DFT results

formula, symmetry, case, functional, remark, result, lab value
BaInAu2Zn, #119, -, DFT (PBEsol), -, room-temperature resistivity 26.6 μΩ cm, -
Au2AgCu2Sn, #115, -, r2SCAN meta-GGA, -, volume 19.1 Å^3/atom, -
Au10SnGe, #2, -, DFT (PBEsol), "doubtful: the k-mesh, or the interpolation on it, may be too coarse", unit-cell parameter a 5.104 Å; unit-cell edge length b 6.573 Å; unit-cell parameter c 7.130 Å, -
YLuTa2O8, C2, -, DFT-LDA, -, average electron effective mass 1.31 m₀, -
Mg3NCl2I, #6, -, DFT (PBEsol), -, enthalpy of formation -1.26 eV per atom, -
Au2In, #36, -, DFT (PBEsol), -, average DOS within approximately ±0.2 eV of the Fermi level 0.255 states/eV per atom; orientationally averaged unscreened plasma frequency 6.734 eV; orientationally averaged ρλ figure of merit 12.77 10⁻¹⁶ Ω m², -
NbNi2Si2, #139, -, N12, -, average DOS within approximately ±0.2 eV of the Fermi level 0.518 states/eV per atom, -
In2Al4P5Bi, P3m1, -, PET-OMAD-S (machine-learned potential), -, Hill-averaged shear modulus G_H 29.19 GPa; Young's modulus (Voigt–Reuss–Hill average) 76.57 GPa; elastic tensor component C11 110.7 GPa; elastic tensor component C12 50.66 GPa; elastic tensor component C13 39.77 GPa; elastic tensor component C33 127.3 GPa, -
TaNbV2O10, #38, -, DFT (PBEsol), -, enthalpy of formation -2.47 eV per atom, -
BaAuPb3, #107, -, PET-OMat-S (machine-learned potential), doubtful: it relaxed to a cell whose proportions differ from the given one's by over 8%, elastic tensor component C44 6.66 GPa; VRH Poisson's ratio 0.420; longitudinal sound velocity v_l (polycrystalline) 2.186 km/s; transverse elastic wave velocity in the polycrystal 0.809 km/s; Debye temperature Θ_D from the average sound velocity 85.13 K, -
Sr2Sn4Te5S, #12, -, r2SCAN meta-GGA, doubtful: the cell and its end members may not have kept one structure, formation energy referenced to the Immm phases of SrSn2Te3 and SrSn2S3 15.82 meV/atom, -
B2PSb, #160, "(0001) biaxial strain, ε = +1.5%", r2SCAN meta-GGA, -, strain-induced change in total energy 6.455 meV/atom; direction-averaged in-plane stress σ_ip (positive for tension) 4.594 GPa, -
MgGa2O4, Cmcm, -, PBE0-1/3, -, B_0 211 GPa, "MgGa2O4 (spinel, Fd-3m): bulk modulus 192 GPa (single crystal, 298 K, derived from measured elastic stiffnesses)"
NaAlBiH, #186, -, GW (G0W0 from HSE06), -, calculated bandgap 1.92 eV, -
anatase titania, -, "(100) biaxial strain, ε = +1%", HSE06 hybrid DFT, -, calculated bandgap 3.64 eV, "unstrained TiO2 (anatase, I41/amd): band gap 3.2 eV (bulk)"
Al2AuZn3, #166, cell parameters taken from Mg2AuZn3, r2SCAN meta-GGA, -, calculated bandgap 0.00 eV, -
Ga2Al2N3P, #35, -, r2SCAN meta-GGA, -, enthalpy of formation -0.79 eV per atom, -
ReSSe, F-43m, -, HSE06 hybrid DFT, -, volume 18.7 Å^3/atom, -
NbCu, Pmmn, -, r2SCAN meta-GGA, -, λ_ep 0.576; mean free path l_e of conduction electrons at 300 K 4.978 nm, -
PdSe2Br2Cl4, P-1, -, r²SCAN+D3(BJ), -, average electron effective mass 1.37 m₀, -
Rb2LiAlCl6, Fm-3m, -, HSE06 hybrid DFT, -, calculated minimum vertical band gap 5.481 eV, -
Sc2InGaN4, #160, -, DFT (PBEsol), -, unit-cell parameter a 3.162 Å; unit-cell parameter c 30.62 Å; crystal density 6.209 g/cm³; mean NN distance 2.208 Å; smallest first-neighbour distance of nitrogen 2.167 Å; largest N–ligand distance in the first coordination shell 2.303 Å, -
MnIn4, #229, -, DFT (PBEsol), -, enthalpy of formation 0.03 eV per atom, -
CrMoSi3C5, #160, -, r2SCAN meta-GGA, -, volume 11.1 Å^3/atom, -